Simulation summary

| formula | symmetry | theory | result | measured |
|---|---|---|---|---|
| zircon-type ScVO4 | I41/amd | r2SCAN | crystal density 3.78 g/cm^3; formation energy with respect to competing phases -55 meV/atom; cohesive energy of the solid 6.48 eV/atom | density = 3600 kg/m³, or 3.6 g/cm³ |
| CdInAsS | R3m, no. 160 | r2SCAN | ΔEf -0.6 eV/atom | - |